First-principles data

| formula | space group | case | theory | remark | result |
|---|---|---|---|---|---|
| ordered Hf0.5Zr0.5WN2 | No. 187 | (1,1) superlattice | MACE-MPA-0 (machine-learned potential) | - | c44 77.96 GPa; Hill-averaged Poisson ratio 0.307; polycrystalline P-wave velocity 5.209 km/s; transverse sound velocity v_t of the polycrystalline aggregate 2.749 km/s; elastic Debye temperature θ_D 411.8 K |
| TaMoW6 | R-3m | 1 + 1 superlattice | EAM (force field) | - | c44 138.2 GPa; Hill-averaged Poisson ratio 0.290; polycrystalline P-wave velocity 5.157 km/s; transverse sound velocity v_t of the polycrystalline aggregate 2.807 km/s; elastic Debye temperature θ_D 369.5 K |
| AlMnSi | No. 129 | - | SevenNet-0 (machine-learned potential) | - | c44 8.33 GPa; ω_max(Γ) of the simulation cell 362.2 1/cm; Hill-averaged Poisson ratio 0.419 |
| PbCdSeS | R3m | - | PET-OMAD-S (machine-learned potential) | - | c44 29.57 GPa; ω_max(Γ) of the simulation cell 205.5 1/cm; Hill-averaged Poisson ratio 0.326; polycrystalline P-wave velocity 3.566 km/s; transverse sound velocity v_t of the polycrystalline aggregate 1.811 km/s; elastic Debye temperature θ_D 210.0 K |
| ordered Mg2Zn0.5Cd0.5As2 | No. 115 | (1,1) superlattice | PET-OMat-S (machine-learned potential) | - | c44 32.21 GPa |
| ordered Sc0.5Al0.25Ga0.25N | No. 156 | (1,1) superlattice | PET-OMAD-S (machine-learned potential) | - | c44 60.66 GPa |
| ordered CdTe0.25S0.25Se0.5 | No. 156 | (1,1) superlattice | GGA-PBEsol | doubtful | c44 11.29 GPa; Hill-averaged Poisson ratio 0.394; polycrystalline P-wave velocity 3.432 km/s; transverse sound velocity v_t of the polycrystalline aggregate 1.438 km/s; elastic Debye temperature θ_D 158.0 K |
| Al2AsBi | P-4m2 | - | MACE-MPA-0 (machine-learned potential) | - | c44 27.36 GPa; ω_max(Γ) of the simulation cell 306.1 1/cm; Hill-averaged Poisson ratio 0.324; polycrystalline P-wave velocity 3.943 km/s; transverse sound velocity v_t of the polycrystalline aggregate 2.014 km/s; elastic Debye temperature θ_D 221.6 K |
| GeSi2 | No. 141 | - | GGA-PBEsol | - | c44 70.81 GPa; Hill-averaged Poisson ratio 0.220; H_V (empirical estimate) 8.881 GPa; polycrystalline P-wave velocity 6.921 km/s; transverse sound velocity v_t of the polycrystalline aggregate 4.146 km/s; elastic Debye temperature θ_D 496.3 K |
| ordered In0.5Al0.25Ga0.25Sb | No. 160 | (1,1) superlattice | PET-OMat-S (machine-learned potential) | - | c44 18.89 GPa; Hill-averaged Poisson ratio 0.281; H_V (empirical estimate) 3.212 GPa; polycrystalline P-wave velocity 3.709 km/s; transverse sound velocity v_t of the polycrystalline aggregate 2.048 km/s; elastic Debye temperature θ_D 211.2 K |
| CdHgZn2S4 | P3m1 | 1 + 1 superlattice | Stillinger-Weber (force field) | - | c44 26.27 GPa |
| anatase titanium dioxide | No. 141 | - | GGA-PBEsol | - | c44 46.87 GPa |
| ordered Al0.25In0.25Ga0.5Sb | No. 156 | (1,1) superlattice | GGA-PBEsol | doubtful | c44 21.37 GPa; Hill-averaged Poisson ratio 0.296; H_V (empirical estimate) 3.493 GPa; polycrystalline P-wave velocity 3.894 km/s; transverse sound velocity v_t of the polycrystalline aggregate 2.094 km/s; elastic Debye temperature θ_D 223.4 K |